Calculated properties

Compound	Space group	Theory	Shortest distance from Mo to its first shell of neighbours [Å]	Longest distance from Mo to its first shell of neighbours [Å]
SrV2MoO8	C2/m	r2SCAN	1.973	1.973
Mo3Ta4	C2/m	r2SCAN	2.732	2.838
CoMoNb	Cm	r2SCAN	2.443	3.095
Ni2Mo5	C2/m	r2SCAN	2.587	2.967
Mo3Nb2Se10	Cm	r²SCAN+D3(BJ)	2.517	2.555
WMoTa2Si2C6	Cm	r2SCAN	2.032	2.135
V7Mo2	C2/m	r2SCAN	2.577	2.631